Computed values

Q: What does r2SCAN+rVV10 give for C2H4CdIN5 (P2_1/c, No. 14)?
A: The number of electrons in occupied 1s states per H atom is 0.5, the centre of gravity of the occupied H 1s states with respect to the top of the valence band is -8.00 eV, the number of electrons in occupied 5p states per I atom is 5.6 and the centre of gravity of the occupied I 5p states with respect to the top of the valence band is -1.14 eV.

Task: estimate the r2SCAN result for K4IrO6 (R-3c, No. 167).
Answer: number of electrons in occupied 3p states per K atom 5.9, centre of gravity of the occupied K 3p states with respect to the top of the valence band -12.64 eV, number of electrons in occupied 5d states per Ir atom 5.7, centre of gravity of the occupied Ir 5d states with respect to the top of the valence band -6.30 eV, number of electrons in occupied 2p states per O atom 4.9 and centre of gravity of the occupied O 2p states with respect to the top of the valence band -2.49 eV